Task: estimate the DFT (r2SCAN) result for the neutral $\mathrm{Va_{Ge}}$ defect in Al$_3$LaGe$_2$ (space group P6$_3$/mmc) (48-site supercell).
Answer: average displacement of first-nearest-neighbor atoms away from the defect site -0.319 angstrom and maximum host-atom displacement Δr$_{max}$ 0.666 angstrom

Q: What does MACE-MPA-0 (machine-learned potential) give for La2Ru3RhSi2P2 (space group C2)?
A: The shear modulus (VRH average) is 73.85 GPa, the Young's modulus (Voigt–Reuss–Hill average) is 186.2 GPa, the highest Gamma-point phonon wavenumber of the calculated cell is 340.1 cm-1, the E$_{mix}$ (ref. LaRu$_2$SiP and LaRh$_2$SiP, both I4mm) is -5.623 meV/atom, the Poisson's ratio (Voigt–Reuss–Hill average) is 0.261 and the longitudinal sound velocity v$_l$ (polycrystalline) is 5.443 km/s.